Calculated properties

When θ-tantalum nitride (P-6m2, #187) (partner: Ni(111), face: (1 0 0)) is calculated with GGA-PBEsol, the DFT-PBEsol W_adh for the interface with Ni(111) is 5.81 J/m2 and the PBEsol wetting ratio with Ni(111) is 1.25.